Task: estimate the DFT (r2SCAN) result for ScAu4 (P2_1/m) (nonmagnetic calculation).
Answer: theoretical band-gap energy 0.00 eV

Q: What does DFT (r2SCAN) give for rock-salt MgC?
A: The largest atomic magnetic moment is 1.13 μ_B, the magnetic polarization J is 0.00 T, the abs((N_↑ − N_↓)/(N_↑ + N_↓)) at E_F is 0.00 % and the min(E_non-FM) − E_FM is -21.6 meV per magnetic atom.

Task: estimate the rev-vdW-DF2 result for InSeS (P21/c).
Answer: density 4.83 g cm⁻³ and energy relative to competing phases 91 meV/atom

Q: What does r²SCAN+rVV10 give for Cs2AsCl5 (I4mm)?
A: The density is 3.23 g cm⁻³, the energy relative to competing phases is 37 meV/atom and the cohesive energy E_c is 3.04 eV/atom.

Task: estimate the hybrid DFT (HSE06) result for Ba2Cu2O3 (C2/m).
Answer: theoretical smallest direct gap 3.63 eV and theoretical band gap in the presence of spin-orbit coupling 3.51 eV

Q: What does the study of adsorption in HSE06+D4 (starting from r²SCAN+rVV10's structures) give for a (102)-oriented MgBeTe2 surface (I-42d) (slab: large)?
A: The adsorption energy E_ads of H2O calculated using HSE06 with the D4 dispersion correction is -1.20 eV.

Q: What does DFT (r2SCAN) give for a (10-14)-oriented HfTaC2 surface (R-3m) (remark: on (10−14), O next to Hf, H to C)?
A: The DFT-r2SCAN energy of side-by-side H2O dissociation products is -1.03 eV.

Q: What does r²SCAN+U give for Bi16ZnNi7O48 (C2/m)?
A: The ΔH_f is -1.07 eV/atom.